Calculated properties

Crystal  Space group  Case  Functional  Remark  Average DOS within approximately ±0.2 eV of the Fermi level [states/eV per atom]
Y3Sc2  R-3m  -  HSE  -  1.264
Ir-Rh-Pt compound IrRh2Pt  R-3m  (11-20)-oriented surface, 12.2 Å thick film  r²SCAN  -  1.409
ordered Ba0.5Sr0.5  -  (001) thin film, roughly 10 Å in thickness, outermost Ba sites occupied by Ca  r²SCAN  -  1.285
Sr-Ca-Ir compound SrCa2Ir  Cmcm  (001)-oriented surface, 4.6 Å thick film  DFT-LDA  -  0.502
ordered Ag2Te0.5Se2.5  I4/m  (110)-oriented surface, 12.3 Å thick film  rMS-RPBEl  -  0.487
SrPd2P4 (strontium palladium phosphide)  I4/mmm  (100)-oriented surface, 10.3 Å thick film  mBEEF  -  0.132
Sc-Ti-Rh compound Sc2TiRh3  P4/mmm  (110)-oriented surface, 8.8 Å thick film  GGA-PBEsol  doubtful: the k-mesh, or the interpolation on it, may be too coarse  0.620
Ba2CuO4 (barium copper oxide)  I4/mmm  (001)-oriented surface, 12.8 Å thick film  WC  -  0.761